Simulation summary

## MgSrSe$_{2}$ [R$\bar{3}$m], (0001) biaxial strain ε = -1.5% (a {111} plane of the underlying cubic structure)
HSE06@PBE results
computed largest energy gap near the Fermi level: 3.353 eV
computed HOMO-LUMO gap: 3.353 eV

## ZnCd$_{2}$MgS$_{4}$ [P3m1], (0001) biaxial strain, ε$_{∥}$ = +0.5%
HSE06@PBE results
computed largest energy gap near the Fermi level: 2.635 eV
computed HOMO-LUMO gap: 2.635 eV

## Ga2AlP2As [P3m1]
GGA-PBEsol results
computed largest energy gap near the Fermi level: 1.375 eV
computed HOMO-LUMO gap: 1.375 eV

## BiK$_{3}$O$_{3}$ [P2$_{1}$3], Pb replacing Bi (Pb$_\text{Bi}$), 1 out of 4
HSE06@PBE results
computed largest energy gap near the Fermi level: 2.661 eV
computed HOMO-LUMO gap: 1.401 eV
net μ$_{spin}$ per cell: 1 μ_B
highest spin moment of any atom: 0.135 μ_B

## ordered Sn$_{0.5}$Ge$_{0.5}$O$_{2}$ [Pnc2], neutral O vacancy (V$_\text{O}$) (next to 1 Ge and 2 Sn), periodic cell with 24 atoms
GGA-PBE results
computed largest energy gap near the Fermi level: 1.173 eV
computed HOMO-LUMO gap: 1.173 eV

## hafnium germanate (HfGeO$_{4}$) [Cmmm]
HSE06@PBE results
computed largest energy gap near the Fermi level: 3.183 eV
computed HOMO-LUMO gap: 3.183 eV

## MgZnSn2O6 [R3], neutral Sn-on-Zn antisite, 40-atom cell
GGA-PBEsol results
computed largest energy gap near the Fermi level: 1.541 eV
computed HOMO-LUMO gap: 0.795 eV

## Hf$_{2}$CaO$_{5}$ [Cmcm], N replacing O (N$_\text{O}$) (next to 2 Ca and 2 Hf), 1 out of 20
DFT-LDA results
computed largest energy gap near the Fermi level: 3.857 eV
computed HOMO-LUMO gap: 0.231 eV